First-principles data

| compound | symmetry | system | theory | remark | result |
|---|---|---|---|---|---|
| one Pd atom on free-standing monolayer 1H-WSe2 with one Se vacancy in the upper face | - | where it lands from above, in a periodic sheet of 80 atoms | HSE06+rVV10 on r²SCAN+rVV10 geometries | - | E_HOMO − E_vac (atom side) -5.48 eV; energy of the lowest unoccupied state referenced to the atom-side vacuum level -3.64 eV |
| clean Cu(111) | - | surface Cu atom (bonded to 9 Cu, and to Cl of the adsorbate; level with the adsorbate-free surface's top heavy atom; one of 3 alike) beside reacted SiHCl3 (split into Cl2HSi (on Cu) and Cl (on Cu)), coverage 1.14 × 10¹⁴ cm⁻² | r²SCAN+rVV10 | other products may be lower | shortest Cu–Cu bond 2.50 Å; largest bonded Cu–Cu distance 2.58 Å; Cu(surface)-Cl(adsorbate) bond distance 2.39 Å |
| elementary step TaBr5* + SiCl3* → TaBr4* + SiBrCl3* on Si-terminated TaSi2(10-12) | - | - | r²SCAN+rVV10//rev-vdW-DF2 | the same calculation in rev-vdW-DF2 missed its lab check; the surface itself rearranges; the barrier may be far too high, as the path may not begin at the reactant's lowest pose; only an estimate, as no saddle converged | barrier height from the separately adsorbed reactants 0.86 eV |
| LuZn2 | Imma | r2SCAN structure, axes a < b < c | PBEsol + Boltzmann transport with a constant relaxation time | the same calculation in r2SCAN missed its lab check on Hall coefficients for a constant mean free path | low-field Hall coefficient R0 for H ∥ a at T = 295 K -1.57 ×10⁻¹⁰ m³/C; 295 K ordinary Hall coeff. (low field, B along b, − for electrons, + for holes) 5.27 ×10⁻¹⁰ m³/C; low-field ordinary Hall coefficient RH at 295 K for B ∥ c 1.12 ×10⁻¹⁰ m³/C; ordinary RH at 295 K (low-field limit, directional average, negative if electron-like) 1.60 ×10⁻¹⁰ m³/C |